Simulation summary

WV2Ti in Fm-3m was studied in r2SCAN, where its shortest Ti–V bond length equals 2.69 Å and its shortest V–W bond length equals 2.69 Å. Within r2SCAN, Y2Rh2Al3 in C2/m is found to have a shortest Rh–Al bond length of 2.55 Å and a shortest Y–Rh bond length of 2.86 Å. Ga8Zn3Ca3 in Immm was studied in r2SCAN, where its NN Ga–Ga separation equals 2.57 Å, its shortest Zn–Ga bond length equals 2.62 Å and its shortest Ca–Ga bond length equals 3.08 Å. Within r2SCAN, Mg5TaIr6 in Immm is found to have a shortest Ta–Ir bond length of 2.65 Å and a shortest Mg–Ir bond length of 2.67 Å. Within r2SCAN, V2TiSe4 in Fdd2 is found to have a shortest Ti–Se bond length of 2.46 Å and a shortest V–Se bond length of 2.54 Å. Within r2SCAN, TiGa2SrO6 in C2/c is found to have a shortest Ti–O bond length of 1.82 Å, a shortest Ga–O bond length of 1.88 Å and a shortest Sr–O bond length of 2.51 Å. RhSc5 in C2/m was studied in r2SCAN, where its shortest Sc–Rh bond length equals 2.67 Å and its NN Sc–Sc separation equals 3.10 Å. Within r2SCAN+rVV10, Ca3SbP in Pmma is found to have a shortest Ca–P bond length of 2.71 Å and a shortest Ca–Sb bond length of 3.21 Å. Within r2SCAN, VMnNa2Se4 in P2/m is found to have a shortest Mn–Se bond length of 2.59 Å, a shortest V–Se bond length of 2.59 Å and a shortest Na–Se bond length of 2.93 Å. Within r2SCAN+rVV10, C2H8Br3CdN in P2_1/c is found to have a shortest N–H bond length of 1.03 Å, a shortest H–C bond length of 1.09 Å, a shortest H–Br bond length of 2.59 Å and a shortest Cd–Br bond length of 2.74 Å. Within r2SCAN+U, SrLaCuRuO6 in Pc is found to have a shortest Cu–O bond length of 1.94 Å, a shortest Ru–O bond length of 1.95 Å, a shortest La–O bond length of 2.43 Å and a shortest Sr–O bond length of 2.50 Å. Within r2SCAN+rVV10, PHF2 in P212121 is found to have a shortest P–H bond length of 1.42 Å and a shortest P–F bond length of 1.60 Å. Within r2SCAN+rVV10, C12H14ClN5O2S in P-1 is found to have a shortest C–S bond length of 1.67 Å and a shortest C–Cl bond length of 1.75 Å. Tb2LiRbS4 in Cmcm was studied in r2SCAN, where its shortest Li–S bond length equals 2.36 Å, its shortest Tb–S bond length equals 2.73 Å and its shortest Rb–S bond length equals 3.26 Å. Within r2SCAN, AlZnIrTi in F-43m is found to have a shortest Ir–Al bond length of 2.65 Å, a shortest Ti–Ir bond length of 2.65 Å and a shortest Ti–Zn bond length of 2.65 Å. Within r2SCAN, GaZnAuNb in Pmmm is found to have a shortest Au–Zn bond length of 2.75 Å and a shortest Nb–Ga bond length of 2.75 Å.